crystal; space group; system; functional; remark; total hafnium spin population [electrons]; total oxygen spin population [electrons]; total silicon spin population [electrons]
monoclinic HfO2; P21/c, monoclinic; Si_Hf-Si_Hf pair, defect charge -1, electron spin 1/2, point symmetry ~C1; r²SCAN on HSE06 geometries; this charge is never the stable one; 0.04; 0.35; 0.61